First-principles data

1. MgO [Fm-3m], Na on Mg's site next to a vacancy of Mg, charge +1, spin 2, about C2v symmetry, nucleus: O with 5 Mg at 2.12 to 2.23 Å, 2.91 Å from the atom with the most spin, mean of 2 alike: DFT-HSE06 net p spin on the atom (in its PAW sphere) 0.610 electrons
2. SiO<sub>2</sub>-on-silicon system with (001) substrate orientation, Si atom (bonded to 4 Si at 2.35 to 2.54 Å; 4.2 Å from the defect's centre; 6.6 Å into the Si from the other interface) at interstitial H (charge -1; 8.9 Å into the Si from the interface) in a stack: PBEsol ΔSCF on HSE06 geometries (remark: atoms' shifts narrowly missed their lab check; one small model of the interface; the frozen core made Si's shifts 12% too large in test molecules) core-level Si 2p binding-energy shift (relative to the mean line inside the Si without the defect) -0.65 eV, initial-state part of the Si 2p shift (relative to the mean line inside the Si without the defect) -0.56 eV, final-state (screening) part of the Si 2p shift (relative to the mean line inside the Si without the defect) -0.09 eV